- methylated amorphous SiO2 (a model of SiOCH), with 2.8 Si-CH3 and 1.4 OH per nm², carrying the product of Ru(chd)(CO)3 → Ru(chd)(CO)2* + CO, reaction Ru(chd)(CO)2* + H2 → Ru(chd)(CO)2(H2) (which leaves the surface), 1.45 nm² cell, gas at 10 Pa: transition-state theory on ωB97M-V//r2SCAN+rVV10 (remark: not checked against measurements; one patch of a glass that a learned potential made; the slab may have a lower form) log10 of the net rate per site in s⁻¹, ignoring competing reactions (150 °C) 0.4, log10 of the net rate per site in s⁻¹, ignoring competing reactions (250 °C) 1.3, log10 of the net rate per site in s⁻¹, ignoring competing reactions (350 °C) 1.8, log10 of the net rate per site in s⁻¹, ignoring competing reactions (450 °C) 2.3